First-principles data

compound; space group; method; average Ir-site bond length (6 nearest neighbors) [Å]
IrV₂NbO₈ (iridium vanadium niobium oxide); C2/m; GGA-PBE; 2.044
Li₇Mn₄IrO₁₂ (lithium manganese iridium oxide); C2; r²SCAN; 2.075